Relaxed structures from a DFT study of Mo on Ga's site in Ga7AlAs8 (F-43m)

They can include metastable forms and reference structures, such as a clean host or a free molecule. Learned potentials proposed many of the starting structures, and made any amorphous part.

A periodic cell (Al4As32Ga27Mo, charge +3), relaxed in r2SCAN with forces of up to 0.17 eV/Å left:
64
Lattice="0 11.3396 0 -11.3396 0 0 0 0 11.3396" pbc="T T T"
Ga -5.663 5.677 0.003
Al -0.014 5.669 0.01
Ga -2.859 8.48 0.033
Al -5.671 11.325 0.01
Mo -0.05 11.292 0.045
Ga -8.446 2.895 0.071
As -7.068 1.413 1.419
As -1.409 1.449 1.403
As -9.928 4.272 1.42
As -4.252 4.252 1.423
As -7.088 7.088 1.423
As -1.426 7.074 1.421
As -9.892 9.932 1.403
As -4.266 9.913 1.42
Ga -5.668 2.854 2.838
Ga -8.486 5.671 2.838
Ga -2.846 5.678 2.844
Ga -5.661 8.493 2.844
Ga -8.467 0.06 2.877
Ga -11.281 2.872 2.877
Ga -0.038 8.48 2.854
Ga -2.861 11.301 2.854
As -4.251 1.429 4.25
As -1.425 4.252 4.247
As -9.91 7.088 4.249
As -7.088 9.915 4.248
As -9.935 1.405 4.276
As -7.084 4.255 4.25
As -4.265 7.075 4.262
As -1.426 9.915 4.26
Ga -8.497 2.844 5.649
Ga -2.84 2.855 5.665
Al -5.676 5.664 5.672
Ga -0.005 5.677 5.659
Ga -8.485 8.499 5.665
Ga -2.845 8.494 5.658
Ga -5.663 11.335 5.659
Al -0.015 11.325 5.666
As -7.094 1.435 7.089
As -1.424 1.411 7.064
As -9.906 4.245 7.089
As -4.255 4.255 7.08
As -7.085 7.085 7.081
As -1.426 7.086 7.083
As -9.928 9.916 7.064
As -4.252 9.914 7.082
Ga -0.074 2.894 8.439
Ga -8.444 11.265 8.438
Ga -2.882 0.059 8.464
Ga -5.655 2.844 8.493
Ga -8.496 5.684 8.493
Ga -2.842 5.671 8.481
Ga -11.281 8.458 8.463
Ga -5.669 8.499 8.481
As -4.281 1.405 9.93
As -7.094 4.246 9.902
As -1.423 4.271 9.922
As -9.935 7.059 9.929
As -4.254 7.086 9.906
As -7.069 9.916 9.923
As -1.409 9.931 9.887
As -10.021 1.319 10.016
Ga -2.883 2.873 11.275
Ga -8.468 8.457 11.276

A periodic cell (Al4As32Ga27Mo, charge +1, atomic moments summing to 1.8 μB), relaxed in r2SCAN with forces of up to 0.12 eV/Å left:
64
Lattice="0 11.3396 0 -11.3396 0 0 0 0 11.3396" pbc="T T T"
Ga -8.491 2.849 0.019
Al -0.008 5.664 0.003
Ga -2.86 8.48 0.014
Al -5.676 11.332 0.003
Mo -0.036 11.304 0.029
As -7.076 1.422 1.414
As -1.438 1.452 1.432
As -9.917 4.264 1.414
As -4.252 4.255 1.418
As -7.085 7.088 1.417
As -1.419 7.08 1.415
As -9.889 9.902 1.433
As -4.26 9.921 1.415
Ga -5.669 2.842 2.834
Ga -8.498 5.671 2.834
Ga -2.84 5.678 2.836
Ga -5.662 8.5 2.836
Ga -8.482 0.038 2.853
Ga -11.302 2.858 2.853
Ga -0.017 8.48 2.855
Ga -2.86 11.323 2.855
As -7.086 4.254 4.25
As -1.422 4.255 4.249
As -7.084 9.918 4.248
As -9.928 1.412 4.267
As -4.261 1.423 4.257
As -9.917 7.079 4.257
As -4.262 7.077 4.258
As -1.419 9.921 4.254
Ga -5.676 0.002 5.672
Ga -8.5 2.839 5.664
Ga -2.838 2.841 5.666
Ga -11.338 5.664 5.672
Al -5.676 5.664 5.672
Ga -8.498 8.502 5.665
Ga -2.84 8.499 5.657
Al -0.008 11.332 5.671
As -7.091 1.425 7.088
As -1.417 1.423 7.072
As -9.916 4.248 7.087
As -4.255 4.253 7.082
As -7.087 7.085 7.082
As -1.423 7.087 7.08
As -9.917 9.923 7.072
As -4.252 9.917 7.08
Ga -2.857 0.038 8.476
Ga -5.668 2.839 8.497
Ga -0.021 2.849 8.487
Ga -8.501 5.671 8.497
Ga -2.839 5.67 8.494
Ga -11.302 8.483 8.476
Ga -5.67 8.501 8.494
Ga -8.49 11.319 8.487
As -9.942 1.397 9.939
As -4.271 1.411 9.923
As -7.092 4.248 9.913
As -1.418 4.264 9.913
As -9.929 7.068 9.922
As -4.26 7.08 9.913
As -7.076 9.921 9.912
As -1.44 9.9 9.883
Ga -2.858 2.857 11.295
Ga -5.675 5.664 11.333
Ga -8.483 8.482 11.295

A periodic cell (Al4As32Ga27Mo, charge -1), relaxed in r2SCAN with forces of up to 0.13 eV/Å left:
64
Lattice="0 11.3396 0 -11.3396 0 0 0 0 11.3396" pbc="T T T"
Mo -11.335 0.005 0.01
Al -5.672 0.005 0.014
Ga -2.832 2.838 0.012
Al -11.335 5.668 0.014
Ga -5.659 5.681 0.005
Ga -8.502 8.509 0.012
Ga -2.834 8.507 0.001
As -7.08 1.43 1.428
As -1.399 1.41 1.414
As -9.911 4.259 1.427
As -4.249 4.268 1.423
As -7.073 7.091 1.423
As -1.41 7.089 1.426
As -9.931 9.941 1.414
As -4.251 9.93 1.426
Ga -8.502 0.001 2.847
Ga -2.831 0.015 2.845
Ga -5.663 2.844 2.837
Ga 0.001 2.837 2.847
Ga -8.496 5.676 2.837
Ga -2.829 5.684 2.842
Ga -11.326 8.508 2.846
Ga -5.657 8.511 2.842
As -9.919 1.42 4.272
As -4.248 1.431 4.262
As -7.08 4.26 4.259
As -1.41 4.268 4.263
As -9.908 7.091 4.262
As -4.253 7.088 4.268
As -7.071 9.931 4.263
As -1.409 9.931 4.266
Al -11.335 0.005 5.689
Ga -5.659 0.008 5.674
Ga -8.5 2.841 5.672
Ga -2.825 2.843 5.677
Ga -11.332 5.681 5.674
Al -5.668 5.673 5.683
Ga -8.496 8.516 5.677
Ga -2.827 8.512 5.669
As -7.071 1.429 7.084
As -1.414 1.429 7.094
As -9.911 4.27 7.084
As -4.245 4.261 7.095
As -7.08 7.095 7.095
As -1.409 7.092 7.088
As -9.91 9.927 7.094
As -4.248 9.93 7.087
Ga -8.492 0.018 8.505
Ga -2.833 0.001 8.519
Ga -11.322 2.849 8.504
Ga -5.658 2.839 8.512
Ga -8.5 5.682 8.513
Ga -2.821 5.675 8.511
Ga -11.338 8.508 8.519
Ga -5.665 8.518 8.511
As -9.915 1.427 9.931
As -4.258 1.42 9.936
As -7.069 4.271 9.923
As -1.409 4.26 9.927
As -9.92 7.082 9.936
As -4.248 7.091 9.92
As -7.079 9.931 9.926
As -1.401 9.94 9.949
Ga -8.489 2.851 11.336

A periodic cell (Al4As32Ga27Mo, charge -1, atomic moments summing to 1.6 μB), relaxed in r2SCAN with forces of up to 0.14 eV/Å left:
64
Lattice="0 11.3396 0 -11.3396 0 0 0 0 11.3396" pbc="T T T"
Ga -2.835 2.803 0.027
Al -0.013 5.657 0.004
Ga -8.536 8.5 0.025
Al -5.683 11.326 0.002
As -1.388 1.349 1.4
As -7.09 1.42 1.414
As -9.923 4.251 1.419
As -4.256 4.26 1.416
As -7.082 7.079 1.416
As -1.42 7.086 1.416
As -9.983 9.945 1.416
As -4.257 9.919 1.417
Ga -8.518 0.002 2.828
Ga -2.84 0.001 2.838
Ga -5.671 2.837 2.832
Ga -0.007 2.815 2.827
Ga -8.504 5.665 2.835
Ga -2.838 5.677 2.834
Ga -11.336 8.495 2.844
Ga -5.667 8.501 2.833
As -1.418 4.255 4.246
As -7.088 9.921 4.247
As -9.928 1.409 4.265
As -4.257 1.424 4.252
As -7.09 4.247 4.252
As -9.915 7.078 4.257
As -4.264 7.077 4.263
As -1.424 9.916 4.255
Ga -5.664 0.005 5.659
Ga -8.508 2.832 5.669
Ga -2.833 2.833 5.667
Ga -11.336 5.673 5.66
Al -5.68 5.661 5.676
Ga -8.51 8.506 5.67
Ga -2.837 8.501 5.669
Al -0.009 11.329 5.676
As -7.073 1.42 7.071
As -1.416 1.42 7.09
As -4.253 4.247 7.083
As -9.919 4.269 7.07
As -7.09 7.09 7.084
As -1.419 7.08 7.085
As -9.924 9.921 7.093
As -4.256 9.921 7.086
Ga -8.476 0 8.484
Ga -2.84 0.005 8.512
Ga -5.669 2.834 8.504
Ga 0.001 2.869 8.486
Ga -8.504 5.672 8.502
Ga -2.84 5.662 8.505
Ga -5.678 8.504 8.508
Ga -0.006 8.499 8.518
As -9.848 1.494 9.845
As -4.271 1.408 9.926
As -1.434 4.245 9.928
As -7.072 4.268 9.914
As -9.931 7.065 9.925
As -4.27 7.069 9.91
As -7.1 9.909 9.928
As -1.438 9.914 9.962
Mo -11.288 0.035 11.254
Ga -8.483 2.863 11.33
Ga -5.669 5.671 11.336
Ga -2.859 8.484 11.332

A periodic cell (Al4As32Ga27Mo, charge -3), relaxed in r2SCAN with forces of up to 0.17 eV/Å left:
64
Lattice="0 11.3396 0 -11.3396 0 0 0 0 11.3396" pbc="T T T"
Ga -8.494 2.863 0.031
Al -0.023 5.663 0.016
Al -5.69 11.33 0.017
Ga -2.836 2.781 0.056
Ga -8.569 8.518 0.056
As -1.353 1.297 1.349
As -7.107 1.408 1.44
As -9.947 4.248 1.443
As -4.266 4.268 1.415
As -7.085 7.087 1.416
As -1.431 7.097 1.425
As -4.254 9.924 1.427
As -10.055 9.998 1.35
Ga -2.83 0.037 2.826
Ga -5.687 2.836 2.838
Ga -0.058 2.78 2.831
Ga -8.514 5.664 2.841
Ga -2.842 5.67 2.84
Ga -11.321 8.522 2.825
Ga -5.679 8.508 2.839
Ga -8.569 11.291 2.831
As -9.939 1.411 4.278
As -4.261 1.444 4.256
As -7.101 4.249 4.263
As -1.417 4.265 4.261
As -9.91 7.093 4.253
As -4.268 7.082 4.265
As -7.084 9.932 4.262
As -1.432 9.922 4.251
Ga -5.665 0.013 5.661
Ga -8.526 2.828 5.683
Ga -2.844 2.836 5.681
Ga -11.338 5.688 5.66
Al -5.687 5.667 5.682
Ga -8.515 8.506 5.681
Ga -2.843 8.507 5.677
Al -0.022 11.331 5.686
As -7.078 1.418 7.074
As -1.448 1.407 7.102
As -4.268 4.249 7.096
As -9.936 4.275 7.075
As -7.103 7.085 7.099
As -1.417 7.087 7.082
As -9.944 9.906 7.101
As -4.266 9.931 7.081
Ga -5.687 2.829 8.521
Ga -0.039 2.864 8.486
Ga -8.526 5.666 8.522
Ga -2.845 5.664 8.509
Ga -5.686 8.506 8.512
Ga -8.493 11.32 8.487
Ga -0.059 8.52 8.567
Ga -2.836 11.29 8.566
As -9.786 1.572 9.777
As -4.281 1.412 9.936
As -1.449 4.247 9.941
As -7.079 4.274 9.933
As -9.941 7.072 9.936
As -4.258 7.092 9.904
As -7.107 9.907 9.939
As -1.352 10.002 10.054
Mo -11.2 0.15 11.201
Ga -5.665 5.688 11.336
Ga -2.83 8.524 11.314

A periodic cell (Al4As32Ga27Mo, charge -2, atomic moments summing to 0.7 μB), relaxed in r2SCAN with forces of up to 0.13 eV/Å left:
64
Lattice="0 11.3396 0 -11.3396 0 0 0 0 11.3396" pbc="T T T"
Ga -2.84 2.805 0.034
Al -0.019 5.661 0.014
Ga -8.551 8.512 0.035
Al -5.692 11.333 0.014
As -1.39 1.347 1.387
As -7.105 1.418 1.429
As -9.935 4.248 1.43
As -4.265 4.265 1.416
As -7.087 7.087 1.414
As -1.428 7.092 1.425
As -4.26 9.924 1.425
As -10.008 9.964 1.387
Ga -2.84 0.021 2.836
Ga -5.682 2.837 2.836
Ga -0.04 2.805 2.837
Ga -8.513 5.668 2.835
Ga -2.842 5.675 2.838
Ga -11.331 8.511 2.836
Ga -5.678 8.51 2.837
Ga -8.55 11.318 2.836
As -9.942 1.414 4.276
As -4.263 1.436 4.26
As -7.096 4.255 4.258
As -1.421 4.265 4.261
As -9.915 7.087 4.258
As -4.266 7.087 4.262
As -7.088 9.934 4.259
As -1.429 9.923 4.255
Ga -5.669 0.012 5.664
Ga -8.518 2.833 5.67
Ga -2.84 2.838 5.679
Ga -11.338 5.682 5.665
Al -5.683 5.671 5.678
Ga -8.514 8.512 5.677
Ga -2.842 8.51 5.673
Al -0.019 11.333 5.688
As -7.078 1.428 7.074
As -1.434 1.419 7.101
As -9.923 4.273 7.075
As -4.262 4.256 7.091
As -7.097 7.091 7.093
As -1.419 7.087 7.082
As -9.936 9.915 7.101
As -4.264 9.934 7.084
Ga -8.493 0.008 8.488
Ga -5.673 2.834 8.514
Ga -0.002 2.859 8.49
Ga -8.518 5.678 8.514
Ga -2.84 5.669 8.508
Ga -5.681 8.512 8.51
Ga -0.042 8.511 8.547
Ga -2.84 11.317 8.545
As -4.28 1.413 9.937
As -9.859 1.492 9.854
As -1.435 4.248 9.93
As -7.079 4.273 9.92
As -9.941 7.073 9.936
As -4.262 7.088 9.911
As -7.106 9.916 9.93
As -1.391 9.964 10.004
Mo -11.283 0.072 11.278
Ga -8.495 2.859 11.338
Ga -5.668 5.683 11.335
Ga -2.84 8.511 11.328

A periodic cell (Al4As32Ga27Mo, atomic moments summing to 0.9 μB), relaxed in r2SCAN with forces of up to 0.13 eV/Å left:
64
Lattice="0 11.3396 0 -11.3396 0 0 0 0 11.3396" pbc="T T T"
Mo -0.024 11.327 0.001
As -7.078 1.422 1.41
As -1.417 1.428 1.423
As -9.917 4.261 1.405
As -4.261 4.261 1.411
As -7.078 7.084 1.41
As -1.423 7.082 1.41
As -9.911 9.926 1.407
As -4.255 9.921 1.41
Ga -8.492 0.011 2.836
Ga -2.851 0.002 2.84
Ga -11.311 2.848 2.841
Ga -5.671 2.84 2.828
Ga -8.5 5.671 2.824
Ga -2.838 5.674 2.829
Ga -5.66 8.502 2.828
Ga -0.011 8.498 2.833
As -7.087 4.256 4.245
As -1.418 4.255 4.244
As -9.918 7.089 4.241
As -7.078 9.921 4.247
As -1.425 9.922 4.247
As -9.926 1.41 4.256
As -4.261 1.424 4.252
As -4.256 7.082 4.251
Ga -5.676 0.007 5.665
Ga -8.503 2.835 5.655
Ga -2.832 2.836 5.663
Ga -11.333 5.67 5.662
Al -5.673 5.667 5.663
Ga -8.501 8.509 5.66
Ga -2.838 8.503 5.658
Al -0.009 11.334 5.665
As -7.084 1.429 7.079
As -1.419 1.418 7.074
As -9.913 4.254 7.078
As -4.25 4.256 7.075
As -7.087 7.087 7.073
As -1.418 7.086 7.078
As -9.917 9.928 7.073
As -4.262 9.92 7.071
Ga -8.491 -0.001 8.49
Ga -2.85 0.008 8.487
Ga -5.66 2.838 8.495
Ga -0.01 2.848 8.483
Ga -8.502 5.676 8.495
Ga -2.834 5.669 8.496
Ga -11.312 8.492 8.484
Ga -5.672 8.502 8.492
As -9.928 1.412 9.919
As -4.265 1.412 9.92
As -7.086 4.253 9.904
As -1.421 4.256 9.912
As -9.926 7.075 9.921
As -4.262 7.08 9.909
As -7.079 9.92 9.909
As -1.422 9.907 9.902
Ga -8.493 2.842 11.334
Ga -2.849 2.843 11.326
Ga -5.676 5.666 11.326
Al -0.009 5.665 11.335
Ga -8.493 8.495 11.323
Ga -2.851 8.49 11.331
Al -5.675 11.333 11.336

A periodic cell (Al4As32Ga27Mo, atomic moments summing to 2.4 μB), relaxed in r2SCAN with forces of up to 0.11 eV/Å left:
64
Lattice="0 11.3396 0 -11.3396 0 0 0 0 11.3396" pbc="T T T"
Al -0.011 5.662 0.005
Ga -2.863 8.477 0.008
Al -5.678 11.329 0.005
As -7.087 1.42 1.412
As -1.445 1.393 1.442
As -9.92 4.253 1.412
As -4.255 4.25 1.418
As -7.089 7.085 1.417
As -1.423 7.079 1.419
As -9.948 9.895 1.442
As -4.261 9.916 1.419
Ga -8.505 0.013 2.837
Ga -11.327 2.835 2.837
Ga -5.673 2.834 2.835
Ga -8.506 5.668 2.835
Ga -2.84 5.671 2.836
Ga -5.669 8.5 2.836
Ga -0.012 8.476 2.858
Ga -2.863 11.328 2.858
As -7.088 4.252 4.248
As -9.93 1.41 4.265
As -4.266 1.421 4.262
As -1.422 4.251 4.251
As -9.919 7.074 4.263
As -4.263 7.077 4.259
As -7.089 9.919 4.251
As -1.424 9.916 4.255
Ga -5.671 0.005 5.666
Ga -8.502 2.837 5.663
Ga -2.84 2.834 5.669
Ga -11.335 5.669 5.666
Al -5.678 5.663 5.673
Ga -8.505 8.5 5.669
Ga -2.841 8.5 5.664
Al -0.011 11.329 5.673
As -7.075 1.425 7.071
As -1.418 1.419 7.082
As -9.915 4.265 7.071
As -4.253 4.253 7.084
As -7.087 7.087 7.084
As -1.421 7.085 7.084
As -9.92 9.922 7.082
As -4.255 9.92 7.084
Ga -8.478 0.002 8.472
Ga -2.842 0.013 8.502
Ga -5.668 2.838 8.498
Ga -11.338 2.862 8.472
Ga -8.502 5.672 8.499
Ga -2.839 5.668 8.501
Ga -11.327 8.498 8.501
Ga -5.672 8.501 8.502
As -4.27 1.411 9.926
As -9.858 1.482 9.851
As -7.075 4.265 9.912
As -1.417 4.252 9.915
As -9.929 7.071 9.926
As -4.267 7.073 9.914
As -7.088 9.922 9.915
As -1.445 9.895 9.943
Mo -11.312 0.028 11.308
Ga -2.841 2.834 11.323
Ga -8.478 2.861 11.333
Ga -5.67 5.669 11.332
Ga -8.505 8.499 11.324

A periodic cell (Al4As32Ga27Mo, charge +2, atomic moments summing to 1.1 μB), relaxed in r2SCAN with forces of up to 0.13 eV/Å left:
64
Lattice="0 11.3396 0 -11.3396 0 0 0 0 11.3396" pbc="T T T"
Ga -8.48 2.858 0.033
Ga -5.662 5.678 0.001
Al -0.009 5.667 0.006
Ga -2.85 8.49 0.018
Al -5.673 11.33 0.006
Mo -0.035 11.304 0.037
As -7.075 1.42 1.413
As -1.433 1.444 1.433
As -4.251 4.245 1.416
As -9.92 4.264 1.413
As -7.096 7.089 1.416
As -1.427 7.077 1.418
As -9.899 9.905 1.435
As -4.264 9.913 1.419
Ga -5.671 2.846 2.836
Ga -8.494 5.669 2.836
Ga -2.84 5.676 2.841
Ga -5.664 8.499 2.841
Ga -8.48 0.044 2.856
Ga -11.299 2.861 2.856
Ga -0.017 8.474 2.859
Ga -2.863 11.321 2.857
As -1.422 4.25 4.249
As -7.092 9.919 4.249
As -9.929 1.412 4.266
As -4.262 1.426 4.257
As -7.087 4.253 4.251
As -9.915 7.077 4.26
As -4.265 7.075 4.255
As -1.419 9.92 4.251
Ga -5.671 -0.001 5.669
Ga -8.498 2.842 5.667
Ga -2.839 2.849 5.667
Al -5.676 5.664 5.672
Ga 0 5.666 5.671
Ga -8.491 8.5 5.668
Ga -2.839 8.501 5.653
Al -0.004 11.336 5.671
As -7.096 1.422 7.091
As -1.422 1.421 7.072
As -9.918 4.244 7.091
As -4.255 4.256 7.085
As -7.083 7.085 7.086
As -1.421 7.09 7.074
As -9.92 9.918 7.072
As -4.249 9.919 7.076
Ga -2.863 0.043 8.472
Ga -5.657 2.838 8.498
Ga -0.037 2.863 8.484
Ga -8.501 5.68 8.498
Ga -2.832 5.676 8.488
Ga -11.299 8.477 8.473
Ga -5.664 8.508 8.488
Ga -8.475 11.303 8.484
As -9.975 1.368 9.938
As -4.274 1.405 9.924
As -7.098 4.241 9.907
As -1.424 4.271 9.913
As -9.935 7.066 9.923
As -4.257 7.083 9.904
As -7.069 9.917 9.914
As -1.422 9.918 9.872
Ga -2.859 2.859 11.285
Ga -8.482 8.481 11.285

A periodic cell (Al4As32Ga27Mo, charge +3), relaxed in r2SCAN with forces of up to 0.14 eV/Å left:
64
Lattice="0 11.3396 0 -11.3396 0 0 0 0 11.3396" pbc="T T T"
As -7.061 1.418 1.417
As -1.407 1.436 1.391
As -4.263 4.25 1.418
As -7.09 7.087 1.394
As -1.412 7.11 1.413
As -9.923 9.904 1.418
As -4.248 9.925 1.401
As -9.999 4.161 1.508
Ga -5.661 2.835 2.834
Ga -2.874 5.728 2.774
Ga -5.654 8.514 2.837
Ga -0.007 8.514 2.835
Ga -8.459 11.301 2.774
Mo -0.038 2.789 2.878
Ga -8.44 5.736 2.901
Ga -2.857 11.315 2.87
As -9.899 1.424 4.244
As -7.062 4.252 4.249
As -1.404 4.276 4.231
As -4.267 1.414 4.253
As -9.926 7.113 4.253
As -4.254 7.086 4.263
As -7.086 9.923 4.257
As -1.419 9.91 4.255
Ga -2.857 2.797 5.693
Ga -8.458 2.894 5.706
Ga -11.282 5.712 5.708
Al -5.669 5.686 5.678
Ga -8.484 8.511 5.679
Ga -2.842 8.511 5.672
Ga -5.663 11.332 5.676
Al -0.032 11.31 5.696
As -7.085 1.411 7.084
As -1.417 1.412 7.096
As -9.924 4.249 7.103
As -4.246 4.268 7.081
As -7.081 7.094 7.087
As -1.423 7.089 7.082
As -9.911 9.919 7.09
As -4.256 9.918 7.089
Ga -5.653 2.831 8.493
Ga -0.007 2.833 8.494
Ga -8.497 5.694 8.494
Ga -2.835 5.686 8.499
Ga -11.336 8.507 8.502
Ga -5.668 8.507 8.501
Ga -8.485 11.33 8.497
Ga -2.841 11.336 8.495
As -9.928 1.415 9.895
As -4.254 1.405 9.92
As -7.09 4.273 9.92
As -1.411 4.255 9.898
As -9.92 7.069 9.937
As -4.25 7.093 9.914
As -7.082 9.921 9.913
As -1.423 9.926 9.918
Ga -8.439 2.765 11.272
Ga -2.875 2.893 11.279
Ga -5.655 5.683 11.325
Al -0.051 5.695 11.312
Ga -8.498 8.513 11.312
Ga -2.836 8.509 11.321
Ga -11.283 11.3 11.297
Al -5.669 11.329 11.321

A periodic cell (Al4As32Ga27Mo, charge +1, atomic moments summing to 1.7 μB), relaxed in r2SCAN with forces of up to 0.11 eV/Å left:
64
Lattice="0 11.3396 0 -11.3396 0 0 0 0 11.3396" pbc="T T T"
As -7.07 1.422 1.406
As -1.436 1.401 1.38
As -9.937 4.236 1.432
As -4.255 4.257 1.41
As -7.086 7.087 1.406
As -1.412 7.104 1.406
As -9.915 9.915 1.413
As -4.257 9.919 1.407
Ga -5.665 2.839 2.83
Ga -8.487 5.688 2.85
Ga -2.851 5.705 2.798
Ga -11.337 8.509 2.832
Ga -5.667 8.501 2.829
Ga -8.473 11.325 2.797
Ga -2.856 11.316 2.846
Mo -0.026 2.798 2.867
As -4.257 1.419 4.248
As -7.071 4.262 4.246
As -9.915 7.101 4.25
As -1.412 9.919 4.249
As -9.889 1.392 4.276
As -1.434 4.285 4.265
As -4.255 7.088 4.259
As -7.079 9.923 4.254
Ga -2.857 2.821 5.691
Ga -8.473 2.871 5.683
Ga -11.304 5.695 5.686
Al -5.67 5.674 5.674
Ga -8.495 8.509 5.672
Ga -2.834 8.51 5.663
Ga -5.661 11.338 5.67
Al -0.013 11.31 5.697
As -7.08 1.413 7.085
As -1.412 1.419 7.088
As -9.915 4.256 7.093
As -4.256 4.262 7.089
As -7.082 7.091 7.086
As -1.418 7.093 7.084
As -9.912 9.913 7.095
As -4.249 9.921 7.085
Ga -2.835 0.004 8.495
Ga -11.338 2.837 8.499
Ga -5.667 2.839 8.506
Ga -8.498 5.683 8.504
Ga -2.835 5.678 8.498
Ga -11.33 8.499 8.51
Ga -5.667 8.507 8.5
Ga -8.496 11.335 8.5
As -9.915 1.419 9.907
As -4.255 1.408 9.919
As -7.086 4.262 9.92
As -1.411 4.263 9.904
As -9.922 7.077 9.93
As -4.25 7.091 9.918
As -7.083 9.92 9.916
As -1.42 9.925 9.913
Ga -8.486 2.818 11.32
Ga -2.852 2.87 11.3
Ga -5.667 5.677 11.33
Al -0.02 5.676 11.332
Ga -8.499 8.503 11.325
Ga -2.835 8.511 11.331
Ga -11.304 11.321 11.312
Al -5.67 11.333 11.332

A periodic cell (Al4As32Ga27Mo, charge -1), relaxed in r2SCAN with forces of up to 0.14 eV/Å left:
64
Lattice="0 11.3396 0 -11.3396 0 0 0 0 11.3396" pbc="T T T"
Al -5.673 0.002 0
Ga -2.837 2.823 -0.001
Ga -0.014 11.336 0.004
As -7.083 1.416 1.41
As -1.4 1.437 1.438
As -9.912 4.265 1.403
As -4.255 4.255 1.412
As -7.075 7.099 1.409
As -1.416 7.088 1.411
As -9.917 9.919 1.413
As -4.253 9.923 1.403
Ga -2.838 0.001 2.82
Mo -11.323 2.832 2.836
Ga -5.671 2.837 2.83
Ga -8.494 5.68 2.823
Ga -2.837 5.669 2.844
Ga -11.334 8.503 2.832
Ga -5.659 8.508 2.83
Ga -8.504 11.338 2.842
As -1.4 4.23 4.23
As -7.075 9.917 4.248
As -1.416 9.922 4.25
As -9.937 1.413 4.254
As -4.258 1.416 4.252
As -7.083 4.258 4.252
As -9.919 7.086 4.255
As -4.26 7.091 4.255
Ga -5.667 0 5.667
Ga -8.504 2.826 5.669
Ga -2.838 2.848 5.667
Al -5.672 5.668 5.666
Ga -0.014 5.663 5.671
Ga -8.502 8.505 5.663
Ga -2.832 8.508 5.662
Al -11.338 11.327 5.681
As -7.076 1.42 7.091
As -1.416 1.418 7.085
As -9.917 4.255 7.089
As -4.252 4.265 7.084
As -7.083 7.088 7.083
As -1.414 7.098 7.09
As -9.913 9.92 7.088
As -4.248 9.924 7.084
Ga -8.502 0.005 8.503
Ga -2.831 0.006 8.5
Ga -11.335 2.836 8.505
Ga -5.659 2.838 8.499
Ga -8.503 5.675 8.5
Ga -2.828 5.671 8.502
Ga -11.332 8.507 8.501
Ga -5.667 8.507 8.5
As -9.919 1.413 9.922
As -4.26 1.413 9.916
As -7.074 4.26 9.908
As -1.417 4.257 9.92
As -9.922 7.09 9.917
As -4.249 7.089 9.919
As -7.083 9.924 9.919
As -1.414 9.917 9.909
Ga -8.493 2.845 11.327
Al -11.334 5.675 11.333
Ga -5.666 5.671 11.337
Ga -8.503 8.507 11.333
Ga -2.828 8.506 11.337

A periodic cell (Al4As32Ga27Mo, charge -1, atomic moments summing to 1.5 μB), relaxed in r2SCAN with forces of up to 0.13 eV/Å left:
64
Lattice="0 11.3396 0 -11.3396 0 0 0 0 11.3396" pbc="T T T"
Ga -11.334 0.003 0.005
Ga -2.837 2.812 0.008
Ga -2.83 8.502 0.006
Al -5.68 11.329 0.005
As -9.834 4.337 1.329
As -7.085 1.409 1.42
As -4.258 4.256 1.411
As -7.068 7.105 1.409
As -1.418 7.079 1.419
As -9.916 9.918 1.413
As -4.26 9.914 1.406
As -1.401 1.413 1.462
Ga -5.667 2.834 2.833
Mo -11.289 2.906 2.762
Ga -8.466 5.688 2.827
Ga -5.659 8.51 2.829
Ga -0.001 8.504 2.831
Ga -2.843 11.326 2.823
Ga -8.525 0.012 2.86
Ga -2.837 5.658 2.856
As -9.996 1.427 4.242
As -9.915 7.084 4.245
As -7.076 9.921 4.249
As -4.247 1.415 4.253
As -7.085 4.248 4.258
As -1.401 4.205 4.255
As -4.269 7.085 4.259
As -1.422 9.916 4.254
Ga -5.663 0 5.667
Ga -8.523 2.808 5.656
Ga -2.843 2.845 5.682
Ga -11.334 5.662 5.666
Al -5.679 5.662 5.678
Ga -8.503 8.508 5.665
Ga -2.837 8.499 5.664
Al -0.012 11.33 5.677
As -7.076 1.419 7.086
As -1.422 1.414 7.091
As -9.916 4.254 7.09
As -4.259 4.263 7.094
As -7.089 7.091 7.085
As -1.416 7.087 7.085
As -9.917 9.925 7.082
As -4.251 9.92 7.088
Ga -8.503 0.003 8.499
Ga -2.837 0.004 8.51
Ga -5.66 2.84 8.497
Ga -0.001 2.836 8.503
Ga -8.504 5.676 8.506
Ga -2.83 5.662 8.506
Ga -11.329 8.512 8.495
Ga -5.668 8.504 8.504
As -9.914 1.423 9.925
As -4.27 1.409 9.923
As -1.418 4.249 9.928
As -7.067 4.26 9.902
As -9.927 7.096 9.911
As -4.244 7.087 9.921
As -7.089 9.922 9.917
As -1.415 9.922 9.921
Ga -8.464 2.841 11.319
Ga -5.667 5.674 11.335
Al 0 5.687 11.321
Ga -8.504 8.501 11.332
